At the RPBE molecular dynamics level, one impact of a neutral 5 eV H atom on bare (0001) surface of β-Si<sub>3</sub>N<sub>4</sub> in a reconstructed form (at normal incidence, lateral offsets 1.78 Å from N (0.8 Å down from the top) and 0.46 Å from Si (1.9 Å down from the top), surface at 0 K) (remark: not checked against measurements; one trajectory, not a mean) shows a greatest depth of the H (below the host's highest atom, negative above it) of 1.00 Å and a greatest recoil energy of any of the slab's atoms of 0.20 eV.